{"formula": "CaTi₂O₅", "sg": "Pbam, orthorhombic", "case": "calcium-on-titanium antisite, Wyck. 4h, x/a = 0.12, y/b = 0.64, z/c = 0.5", "xc": "r2SCAN with HSE06 band edges", "zero phonon line (electron capture at charge -1) [eV]": 2.88, "relaxation energy (electron capture at charge -1) [eV]": 1.32, "mean phonon energy (electron capture at charge -1) [meV]": 63, "lower bound on the Huang Rhys factor (electron capture at charge -1)": 21.1, "classical barrier to nonradiative capture (electron capture at charge -1) [eV]": 0.46, "emission peak if radiative (electron capture at charge -1) [eV]": 1.56}
{"formula": "ordered Hf₀.₈₇₅Zr₀.₁₂₅O₂", "sg": "P1̄, triclinic", "case": "aluminum incorporated on the hafnium sublattice, on the 2i (0.33, 0.09, 0.97) site", "xc": "r2SCAN with HSE06 band edges", "unpaired electrons (charge +2)": 1, "unpaired electrons (charge +1)": 0.00, "unpaired electrons (charge 0)": 1, "unpaired electrons (charge -1)": 0.00}
{"formula": "Al7BN8", "sg": "Cm", "case": "interstitial Al", "xc": "DFT-HSE06", "emission width at 300 K (electron capture at charge +3) [eV]": 0.77}
{"formula": "YAgSe₂", "sg": "P2₁2₁2₁, orthorhombic", "case": "fluorine incorporated on the selenium sublattice, 4a site at (0.23, 0.99, 0.53)", "xc": "r2SCAN with HSE06 band edges", "zero phonon line (electron capture at charge 0) [eV]": 1.18, "relaxation energy (electron capture at charge 0) [eV]": 0.42, "mean phonon energy (electron capture at charge 0) [meV]": 18, "lower bound on the Huang Rhys factor (electron capture at charge 0)": 23.2, "classical barrier to nonradiative capture (electron capture at charge 0) [eV]": 0.34, "emission peak if radiative (electron capture at charge 0) [eV]": 0.76}
{"formula": "1T-SnSe₂", "sg": "P3̄m1, trigonal", "case": "(011̄3) facet, terminated by Se over Sn, from the bulk band edges", "xc": "r2SCAN+rVV10", "ionization potential [eV]": 6.17}
{"formula": "CaAs", "sg": "P6̄2m, hexagonal", "case": "carbon incorporated on the arsenic sublattice, 2e site (0, 0, 0.29)", "xc": "r2SCAN+rVV10 with HSE06 band edges", "remark": "further charges may be stable", "transition level above valence band (+1/0) [eV]": 0.14, "transition level below conduction band (+1/0) [eV]": 0.25}
{"formula": "β-Ga₂O₃", "sg": "C2/m, monoclinic", "case": "pair made of zirconium incorporated on the gallium sublattice and hafnium incorporated on the gallium sublattice", "xc": "DFT-HSE06", "net spin moment (charge +2) [μB]": 0}
{"formula": "LaCuMnSe₃", "sg": "P2₁/m, monoclinic", "case": "(101) facet, terminated by Se over Mn, from the bulk band edges", "xc": "DFT-HSE06", "ionization potential [eV]": 5.90}
{"formula": "MgFeAlO₄", "sg": "P4₁22, tetragonal", "case": "(100) facet, terminated by half a plane of Fe over 2 O, from the bulk band edges", "xc": "DFT-HSE06", "electron affinity [eV]": 3.21}
{"formula": "ZnSO4", "sg": "Pnma", "case": "(110) surface, ending in O over O", "xc": "DFT-r2SCAN", "computed gap at face [eV]": 4.33}
{"formula": "YI₃", "sg": "R3̄, rhombohedral", "case": "(101̄7) facet, terminated by I over I and Y", "xc": "r2SCAN+rVV10", "tensile surface stress averaged over directions [N/m]": 0.0}
{"formula": "hexagonal La2O3", "sg": "P-3m1", "case": "Cr on La's site, in the growth that favours it most", "xc": "r2SCAN with HSE06 band edges", "formation energy with Fermi level in mid gap [eV]": 2.14}
{"formula": "BaCu₃O₄", "sg": "Cmmm, orthorhombic", "case": "(111) facet, terminated by O over Cu, from the bulk band edges", "xc": "DFT-HSE06", "electron affinity [eV]": 2.33}
{"formula": "CuNbO3", "sg": "C2/m", "case": "(110) surface, ending in O over O and NbO", "xc": "DFT-r2SCAN", "outer atoms move out from slab middle (O) [Å]": 0.02}
{"formula": "alpha-Zr", "sg": "P6₃/mmc, hexagonal", "case": "dilute Cr impurity", "xc": "DFT-r2SCAN", "remark": "it replaces Zr", "heat of solution from its element [eV]": 0.78, "heat of solution at saturation [eV]": 0.78, "change of volume [Å³ per solute atom]": -7.4, "solute moment [μB]": 3.8}
{"formula": "alpha-SnF₂", "sg": "C2/c, monoclinic", "case": "(101̄) facet, terminated by F over F", "xc": "DFT-r2SCAN", "tensile surface stress averaged over directions [N/m]": 0.4}